DFT results

Compound & System & Method & Remark & Core-level S 2p3/2 binding-energy shift (relative to S bonded to H and C in gaseous PhSH) [eV] \\
\hline
hydroxylated ($\bar{1}$11) surface of monoclinic ZrO$_{2}$ with 4.5 bridging OH groups per nm² & S atom (bonded to H and C, and to Zr of the surface) of intact adsorbed PhSH, coverage 0.75 per nm² & HSE06 ΔSCF on r2SCAN+rVV10 geometries & not checked against measurements; at best metastable, as a reacted form is lower & -0.52 \\